Simulation summary

1. Mg on the Ga site near the a-SiO2/a-InGaZnO4 heterointerface (interface model 2), in the amorphous InGaZnO4, 3.9 Å away from interface 1: HISS (remark: one site in one model; shallow levels aren't counted) lowest-formation-energy charge state with the Fermi level at the valence band edge of amorphous InGaZnO4 1 e, stable defect charge for the Fermi level at the bottom of the conduction band of amorphous InGaZnO4 -1 e